First-principles data

N2H4 on Ir(111) precovered with 0.25 ML O in fcc sites, (2×2) cell, not dissociated, surface concentration 0.98E14 cm-2 by r2SCAN+rVV10 -> deformation energy of the surface 0.11 eV, deformation energy of the adsorbate 0.16 eV, interaction energy of the deformed adsorbate and surface -2.30 eV, nonlocal dispersion term of the adsorption energy -0.31 eV, zero-point energy change on adsorption 0.11 eV, highest harmonic wavenumber of the adsorbate 3486 cm-1
toluene adsorbed on α-cristobalite SiO2(101) with 4.9 single silanols per nm², not dissociated, surface concentration 0.61E14 cm-2 by r2SCAN+rVV10 -> deformation energy of the surface 0.12 eV, deformation energy of the adsorbate 0.00 eV, interaction energy of the deformed adsorbate and surface -0.77 eV, nonlocal dispersion term of the adsorption energy -0.30 eV